Task: estimate the LDA on r²SCAN+rVV10 geometries result for a freestanding (100)-oriented ZrO2 thin film 6 cation layers thick, cut from the ferroelectric orthorhombic Pca2_1 phase (polar axis c, with 1 H2O taken up on each face per 26 Å² cell) (remark: the same calculation in r2SCAN+rVV10 missed its lab check).
Answer: surface energy γ (mean of both faces, relative to the crystal and free H2O at 0 K) 0.3 J/m^2 and [E(slab + n H2O) − E(bare slab) − n E(H2O)]/n -2.353 eV

Task: estimate the PBEsol on r²SCAN+rVV10 geometries result for a substrate-free Hf0.5Zr0.5O2 film 6 cation layers thick, cut parallel to the (010) plane of the monoclinic P21/c crystal (Hf and Zr in alternate planes, at +1.5% biaxial strain, bare) (remark: not checked against measurements).
Answer: surface energy γ (mean of both faces, relative to the equally strained crystal) 1.5 J/m^2, energy relative to the unstrained bulk monoclinic (P21/c) phase 430.4 meV per cation, bulk energy difference ΔE (equally strained parent crystal minus unstrained monoclinic P21/c) 11.8 meV per cation and unsigned vacuum potential jump ΔV_vac between opposite faces 0.01 eV

Task: estimate the PBEsol on r²SCAN+rVV10 geometries result for a freestanding (110)-oriented HfO2 thin film 4 cation layers thick, cut from the ferroelectric orthorhombic Pca2_1 phase (polar axis c, bare) (remark: not checked against measurements).
Answer: surface energy γ (mean of both faces) 1.6 J/m^2, energy difference E − Em (m: bulk monoclinic P21/c phase) 972.1 meV per cation, energy of the uncleaved crystal above the bulk monoclinic phase (space group P21/c) 60.0 meV per cation and unsigned vacuum potential jump ΔV_vac between opposite faces 0.00 eV